First-principles data

Crystal	Symmetry	Functional	Onset of direct absorption at 1 per μm [eV]	Calculated onset above band gap [eV]	Onset of direct absorption at 10 per μm [eV]	Direct absorption at 589 nm [per μm]	Efficiency of an ideal solar cell 0.5 μm thick by direct absorption [%]
trigonal Ba3Hf2ZrO9	P-3m1, No. 164	r2SCAN shifted to the HSE06 gap	5.23	0.24	5.85	0.00	0.0
orthorhombic Na2CdBr2Cl2	Cmmm, No. 65	r2SCAN+rVV10 shifted to the HSE06 gap	4.97	0.59	5.42	0.00	0.0